Simulation summary

ωB97M-V//ωB97X-D3(BJ) run on the gas-phase dissociative ionization e⁻ + RhMe(CO)4 → RhMe(CO)3⁺ + CO + 2 e⁻ (remark: not checked against measurements; far from the other functionals) finished: thermochemical reaction threshold ΔE(0 K) = 8.50 eV
optB88-vdW//r2SCAN+rVV10 run on a-Ta2O5 with a surface OH coverage of 4.7 per nm², reaction MoCl5 → MoCl4* + Cl* at a full inhibitor layer of acetic acid (bound by AcOH + OH* → C2H3O2* + H2O; 3.9 per nm²), in-plane cell area 1.27 nm² (remark: not checked against measurements; one patch of a glass that a learned potential made; the reference layer relaxed to a lower form; the slab has a lower form) finished: ΔE, separated reactants → adsorbed products = -0.93 eV